Computed values

Q: What does HSE06 give for HfMoN2 (No. 166)?
A: The atomic volume is 10.8 Å^3/atom.

Task: estimate the HSE06 result for ordered BeGeAs1.5P0.5 (No. 5).
Answer: computed Eg (direct) 1.69 eV, computed E_gap with SO coupling 1.22 eV, ρ_calc 4.55 g/cc and ΔE vs. competing phases 4 meV per atom

Task: estimate the r2SCAN result for La3Ac (No. 139).
Answer: ρ_calc 6.82 g/cc, energy of cohesion 3.81 eV per atom and density of states at the Fermi level 1.94 per eV per atom

Q: What does r2SCAN give for Ca2B2O5 (P212121)?
A: The shear modulus G is 42 GPa and the Young's modulus is 109 GPa.

Q: What does r2SCAN+rVV10 give for KAgSn (No. 62)?
A: The net magnetization is 0.00 μ_B/atom.

Task: estimate the r2SCAN result for Fe4Co3 (No. 166).
Answer: net magnetization 2.37 μ_B/atom

Q: What does r2SCAN+rVV10 give for the (11-24) surface plane of SrAgBi (No. 194)?
A: The E_surf is 0.74 J m⁻².

Task: estimate the r2SCAN result for interstitial S in Zr6C3O2 (C2/m).
Answer: V(host + one S atom) − V(host) 13.9 Å³ and change in total magnetic moment of the cell on adding one S atom 0.00 μB

Q: What does rev-vdW-DF2 give for TaS2 (tantalum(IV) sulfide) (No. 187)?
A: The exfoliation energy is 24.32 meV Å⁻².

Q: What does RPBE give for the (100) surface plane of WCl2 (tungsten(II) chloride) (No. 64)?
A: The Ead of H using RPBE is 1.56 eV.

Q: What does r2SCAN give for the (001) surface plane of PrPdHg5 (No. 123) (remark: on (001), nearest to Pd)?
A: The dissociation barrier of adsorbed H2S (r2SCAN) is 0.62 eV, the Ea(H2S(g) dissociative adsorption, r2SCAN) is 0.27 eV, the H2S dissociated-state energy with the fragments next to each other (r2SCAN meta-GGA) is -0.18 eV and the TS energy for H2S bond scission calculated with the r2SCAN meta-GGA is 0.266 eV.

Q: What does r2SCAN give for a neutral N vacancy in Ti4GeN2 (No. 63) (N-rich)?
A: The energy of formation is 4.11 eV.

Q: What does r2SCAN give for the (100) surface of Th5Si4 (P41212)?
A: The work function φ is 3.38 eV.

Task: estimate the r2SCAN result for Y3Sb (No. 86) (remark: the magnetic order is undecided).
Answer: maximum local magnetic moment 0.22 μB, Js 0.00 T, magnitude of the spin polarization at the Fermi level 0.00 % and ferromagnetic stabilization energy relative to the lowest competing magnetic order -1 meV per magnetic atom

In experiments on GeSb2Te4 (R-3m), the formation enthalpy is -79.14 kJ/mol (layered tetradymite-like, 298 K, silver-saturated, extrapolated from 455-505 K, EMF of galvanic cells).
Task: estimate the HSE06+D3 result for GeSb2Te4 (GST124) (No. 166).
Answer: formation enthalpy -0.12 eV per atom

Q: What does r2SCAN give for the (001) surface plane of Ta3Ni4 (No. 139) (remark: on the second side of (001), C next to Ni, H to Ni and Ta)?
A: The CH4 dissociated-state energy with the fragments next to each other (r2SCAN meta-GGA) is -0.33 eV.